DFT results

compound	space group	system	method	lowest optical phonon at the zone centre (negative if imaginary) [cm⁻¹]
In₃AlGa₂P₆	P31m	-	r2SCAN+D3(BJ)	67.43
Pb₂SSe	R3̄m	(112̄0)-plane biaxial strain: +1%	PET-OMAD-S (machine-learned potential)	40.76
Al₅P₂As₂Sb	Imm2	-	GFN1-xTB (tight binding)	-27.56
HfSSe	P3m1	-	r2SCAN+D3(BJ)-ATM	115.1
AgO	P4₂/mmc	(001)-plane biaxial strain: -0.75%	DFT (PBEsol)	117.2
HgZnSe₂	R3m	(0001)-plane biaxial strain: -2%	Stillinger-Weber (force field)	58.10
CdSiCS	P3m1	-	MACE-MPA-0 (machine-learned potential)	77.74
ScGa₂Y₃N₆	C2/m	-	SevenNet-0 (machine-learned potential)	67.35